DFT results

HSE gives C on Si's site near the interface of nitrided SiO2 on the polar faces of 4H-SiC (5.8 Å into the 4H-SiC from interface 1, the Si face, (0001), of 4H-SiC against nitrided SiO2, at a site bonded to 4 C) (remark: one site in one model) a net spin moment, q = +1 of 1 μB, a shortest bond length of the C atom, to C, charge state +1 of 1.504 Å, an intrinsic atomic orbital (IAO) partial charge of C in charge state +1 of 0.19 e and a largest Hirshfeld atomic magnetic moment, on C, in charge state +1 of 0.53 μB.